Simulation summary

Cd1 In1 Na1 Sb2 [P2/m, No. 10], (2 0 1) surface plane by r2SCAN+rVV10 -> surface energy σ 0.39 J/m^2
beta-Al2TiO5 [Cmcm], (011) surface by r²SCAN -> surface energy σ 0.98 J/m^2
Al1 Mn3 [P63/mmc, No. 194], (10-13) surface plane by r²SCAN -> surface energy σ 1.80 J/m^2
Ag1 Fe2 La1 O6 [R32, No. 155], (11-20) surface plane by r²SCAN -> surface energy σ 0.92 J/m^2
Mn1 Mo3 [P4/mmm, No. 123], (0 0 1) surface plane by r²SCAN -> surface energy σ 2.44 J/m^2
Mn7 O16 Si1 [Cmmm, No. 65], (3 1 0) surface plane by r2SCAN+U (remark: may be polar) -> surface energy σ 1.49 J/m^2
Ga1 Ge2 Sb1 [I-42d, No. 122], (1 1 1) surface plane by r2SCAN+rVV10 -> surface energy σ 0.90 J/m^2
La2Re3O9 [Imma], (110) surface by r²SCAN -> surface energy σ 1.23 J/m^2
C38-type MnAlGe, (1 0 0) surface plane by r²SCAN -> surface energy σ 1.30 J/m^2
Ag1 Ga1 S2 [P63/mmc, No. 194], (11-22) surface plane by r²SCAN (remark: perhaps lowered by a distortion) -> surface energy σ 0.25 J/m^2
Al1 Fe7 [C2/m, No. 12], (2 2 -1) surface plane by r²SCAN -> surface energy σ 2.42 J/m^2
C1 Fe2 Mo3 [P4132, No. 213], (1 0 0) surface plane by r²SCAN -> surface energy σ 2.70 J/m^2